r²SCAN+rVV10//rev-vdW-DF2 run on Ru(10-11) surface reaction Ru(acac)3* → Ru(CH3C(O)CHC(CH2)O)(acac)2* + H*, acac: acetylacetonate (remark: the same calculation in rev-vdW-DF2 missed its lab check; close to its periodic image, so may depend on the cell's size; the barrier may be far too high, as the path may not begin at the reactant's lowest pose) finished: reaction barrier measured from the adsorbed reactant = 0.60 eV
rev-vdW-DF2 run on P2 adsorbate on Ni-terminated δ-Ni2Si(100) (lattice axes b < a < c) (remark: this method missed its lab check) finished: energy of formation from PH3(g) and H2(g) = -2.17 eV
harmonic transition-state theory on optB88-vdW//rev-vdW-DF2 run on bond scission in Mo(NH3)Br4* to give MoBr4* and NH3* on a β-Mo2N(001) slab terminated by Mo and N atoms (remark: the same calculation in rev-vdW-DF2 missed its lab check on barriers; the program warned about an electronic state; no saddle was found on the path) finished: log10 of the site-normalized backward rate constant in s⁻¹ at unit coverages, 300 °C = 1.7
binary-encounter-Bethe (BEB) theory on Hartree-Fock orbitals with an ωB97M-V threshold run on gaseous ScH(NHMe)2, name: hydridobis(methylamido)scandium (remark: not checked against measurements; Hartree-Fock's electronic state may differ from DFT's) finished: maximum of the total ionization cross section σ_ion(E) for electron collisions = 14.7 Å², position of the maximum in the electron ionisation cross-section = 74 eV
ωB97M-V/SMD//B3LYP-D4 run on transition state in the aqueous cleavage of the Ga-N bond of [Ga(OH)3-NH2]⁻ (a cluster model of GaN in an alkali) by OH⁻, 3 further explicit waters, etchant at 1 mol/L, hydrolysis; at this point: Ga-N breaks (remark: continuum solvation is poor at so high a charge) finished: Ga(central)–N(leaving) Wiberg index = 0.19, q_IAO(central Ga) = 1.26 e, net atomic charge of the leaving N from IAO population analysis = -0.81 e
r²SCAN+rVV10 run on polar orthorhombic (Pca21) HfO2 with Sr on 3.12% of the cation sites and compensating vacancies on 1.56% of the O sites, clamped to the polar phase's (001) plane at -2% biaxial strain, in its own lowest orientation, one quasi-random Hf31SrO63 cell (remark: not checked against measurements) finished: ΔE relative to the polar Pca2_1 film = -24.3 meV per formula unit
r²SCAN+rVV10 run on H-terminated Si(110) (one H per top Si atom) with 7.2 H per nm² replaced by F, 1.25 nm² cell (remark: from a provisional projection) finished: mean F-Si ICOHP for added F bonded to 1 Si = -8.03 eV, average covalent bond order ICOBI between F and Si for newly added F bonded to 1 Si = 0.65
HSE06 (relaxed in HSE06) run on N_O in amorphous In-Ga-Zn-O (In:Ga:Zn = 3:1:1) (remark: a learned potential made the glass; not checked against measurements, and a related check on crystals missed) finished: site-to-site spread (1σ) in the reaction energy of filling V_O from ½N2 (empty q = 0, filled q = -1, EF at the CBM) = 0.59 eV